At the PBEsol level, Si: silicon with 1 B added and 3 Si removed, in charge state −2, structure b1f721 shows an energy from the start of 0.11 eV.